| Compound | Space group | System | Method | Electron work function [eV] |
|---|---|---|---|---|
| (101)-oriented In8Zn surface | I4/mmm | 8.2 Å slab | r²SCAN | 4.0 |
| (100)-oriented Pt4Sr2Si3 surface | I-4m2 | 6.2 Å slab | HSEsol | 3.8 |
| (010)-oriented In2ZnBa5 surface | Pbam | 21.2 Å slab | r²SCAN+SOC | 2.1 |
| Ga3Zn6Sr2 | - | thin (10-10)-oriented layer, slab thickness of about 13 Å, surface indexed in the ordered cell | GGA-PBEsol | 3.3 |
| CoIr4 | - | thin (0001)-oriented layer, parent-cubic {111} orientation, thickness of about 11 Å, with replacement of the outermost iridium by ruthenium | GGA-PBEsol | 5.2 |
| CuSr2 | - | thin (110)-oriented layer, thickness: approx. 8 Å | EV93 | 2.2 |
| (110)-oriented ZnRu2W surface | Fm-3m | 4.3 Å slab | HSE | 4.8 |
| WP4 | C2/c | (001) surface, 8.1 Å film | r²SCAN | 5.0 |
| (010)-oriented Sn4NiPd surface | P2_1/c | 13.9 Å slab | HSE03 | 4.2 |
| MnFe2PdNi2 | P4/mmm | (110) surface, 5.5 Å film | BEEF-vdW | 4.7 |
| (11-20)-oriented PdMnS2 surface | R-3m | 7.8 Å slab | GGA-PBEsol | 5.2 |
| MgYbGa4 | P-6m2 | (11-20) surface, 8.7 Å film | r²SCAN | 4.0 |